Computed values

Formula & Space group & Theory & Result \\
\hline
NbVO4 & I41md & r²SCAN+U with the gap of HSE06, with independent particles & k (film, λ = 193 nm) 1.30; 193 nm refractive index (RI) of the film 2.41 \\
B20 MnSi & - & r²SCAN, with independent particles & k (film, λ = 193 nm) 2.52; 193 nm refractive index (RI) of the film 3.01; thickness needed to block 193 nm light to OD 3 40 nm \\
LaSiO & R-3m & r²SCAN with the gap of HSE06, with independent particles & k (film, λ = 193 nm) 1.61; 193 nm refractive index (RI) of the film 1.90; thickness needed to block 193 nm light to OD 3 66 nm \\
DyErNi3P3O & P4/nmm & r²SCAN, with independent particles & k (film, λ = 193 nm) 1.33; 193 nm refractive index (RI) of the film 2.21 \\
Bi5Pd2Ge3Sb5O30 & P312 & r²SCAN+rVV10 with the gap of HSE06, with independent particles & k (film, λ = 193 nm) 1.19; 193 nm refractive index (RI) of the film 2.24 \\
NiTi2O5 & Cmcm & r²SCAN+U with the gap of HSE06, with independent particles & k (film, λ = 193 nm) 1.09; 193 nm refractive index (RI) of the film 2.19 \\
Nb5GeSb2 & I4/mcm & r²SCAN+rVV10, with independent particles & k (film, λ = 193 nm) 2.39; 193 nm refractive index (RI) of the film 2.35; thickness needed to block 193 nm light to OD 3 43 nm \\
Si7Se12S2 & C2 & r²SCAN with the gap of HSE06, with independent particles & k (film, λ = 193 nm) 1.15; 193 nm refractive index (RI) of the film 2.22 \\
Sn3TeS5 & I212121 & r²SCAN+rVV10 with the gap of HSE06, with independent particles & k (film, λ = 193 nm) 1.71; 193 nm refractive index (RI) of the film 1.99 \\
Ti2TaB4 & Imm2 & r²SCAN, with independent particles & k (film, λ = 193 nm) 1.97; 193 nm refractive index (RI) of the film 2.10; thickness needed to block 193 nm light to OD 3 53 nm \\
CaDyTiNbO4N2 & Pc & r²SCAN with the gap of HSE06, with independent particles & k (film, λ = 193 nm) 1.29; 193 nm refractive index (RI) of the film 2.20 \\
W4Al3B4 & Immm & r²SCAN+rVV10, with independent particles & k (film, λ = 193 nm) 2.52; 193 nm refractive index (RI) of the film 2.43; thickness needed to block 193 nm light to OD 3 41 nm \\
KBa11Ru3OsH24O3F & Pm & r²SCAN with the gap of HSE06, with independent particles & k (film, λ = 193 nm) 1.20; 193 nm refractive index (RI) of the film 2.20 \\
KPt2S3 & R-3m & r²SCAN with the gap of HSE06, with independent particles & k (film, λ = 193 nm) 1.05; 193 nm refractive index (RI) of the film 2.21 \\
Hg3As4O8 & P21/c & r²SCAN+rVV10 with the gap of HSE06, with independent particles & k (film, λ = 193 nm) 1.03; 193 nm refractive index (RI) of the film 2.04 \\
PrN & R3m & r²SCAN with the gap of HSE06, with independent particles & k (film, λ = 193 nm) 1.13; 193 nm refractive index (RI) of the film 2.71 \\
BiSbF6 & Pmn21 & r²SCAN with the gap of HSE06, with independent particles & k (film, λ = 193 nm) 0.37; 193 nm refractive index (RI) of the film 2.51 \\
LaI2 & I4/mmm & r²SCAN, with independent particles & k (film, λ = 193 nm) 1.97; 193 nm refractive index (RI) of the film 2.07 \\
GaAlBi2 & I-42d & r²SCAN, with independent particles & k (film, λ = 193 nm) 2.11; 193 nm refractive index (RI) of the film 0.74 \\
YCuSi & P63/mmc & r²SCAN, with independent particles & k (film, λ = 193 nm) 2.05; 193 nm refractive index (RI) of the film 1.47; thickness needed to block 193 nm light to OD 3 53 nm \\
Hf3Bi & I-4 & r²SCAN, with independent particles & k (film, λ = 193 nm) 2.36; 193 nm refractive index (RI) of the film 1.86; thickness needed to block 193 nm light to OD 3 45 nm \\
ZnIn2SnN4 & Pmn21 & r²SCAN+rVV10 with the gap of HSE06, with independent particles & k (film, λ = 193 nm) 1.13; 193 nm refractive index (RI) of the film 2.25 \\
Ba2OSe & Pnma & r²SCAN+rVV10 with the gap of HSE06, with independent particles & k (film, λ = 193 nm) 1.22; 193 nm refractive index (RI) of the film 2.18 \\
Re2AgB3 & P-3m1 & r²SCAN+rVV10, with independent particles & k (film, λ = 193 nm) 2.03; 193 nm refractive index (RI) of the film 2.16; thickness needed to block 193 nm light to OD 3 52 nm \\
beta-Ta3Ge & - & r²SCAN, with independent particles & k (film, λ = 193 nm) 2.22; 193 nm refractive index (RI) of the film 2.20; thickness needed to block 193 nm light to OD 3 47 nm \\
RuBe3 & P21/c & r²SCAN with the gap of HSE06, with independent particles & k (film, λ = 193 nm) 2.27; 193 nm refractive index (RI) of the film 1.78; thickness needed to block 193 nm light to OD 3 47 nm \\
zinc blende BeSe & - & r²SCAN with the gap of HSE06, with independent particles & k (film, λ = 193 nm) 1.55; 193 nm refractive index (RI) of the film 4.28 \\
TiV2O7 & Pa-3 & r²SCAN with the gap of HSE06, with independent particles & k (film, λ = 193 nm) 1.24; 193 nm refractive index (RI) of the film 1.54 \\
IrPdIn2 & P4/mmm & r²SCAN+rVV10, with independent particles & k (film, λ = 193 nm) 2.19; 193 nm refractive index (RI) of the film 2.04; thickness needed to block 193 nm light to OD 3 48 nm \\
NiSc4N4H & I4/mmm & r²SCAN, with independent particles & k (film, λ = 193 nm) 1.47; 193 nm refractive index (RI) of the film 2.46 \\
Hg4As6O11 & C2/c & r²SCAN+rVV10 with the gap of HSE06, with independent particles & k (film, λ = 193 nm) 1.27; 193 nm refractive index (RI) of the film 2.05 \\
GaAlS2 & C2/c & r²SCAN with the gap of HSE06, with independent particles & k (film, λ = 193 nm) 1.81; 193 nm refractive index (RI) of the film 2.25 \\